β-Ga2O3 (C2/m), point defect Li_{Ga}, charge -1, spin 1/2, on the Ga site with 4 O at a mean 1.84 Å, about Cs symmetry, nucleus: Ga with 4 O at 1.78 to 1.88 Å, 3.48 Å from the atom with the most spin, mean of 2 alike | DD-PBE0 on HSE06 geometries (remark: the sign means little, as η is near 1) | ⁶⁹Ga quadrupolar coupling constant C_Q 23.4 MHz
wurtzite GaN, point defect Pt_{Ga}, charge +2, spin 1/2, about Cs symmetry, nucleus: Ga with 4 N at 1.92 to 2.01 Å, 3.21 Å from the atom with the most spin, mean of 4 alike | DD-PBE0 on HSE06 geometries | ⁶⁹Ga quadrupolar coupling constant C_Q 25.9 MHz | spin-up minus spin-down electron count in the atom's Voronoi cell -0.001 electrons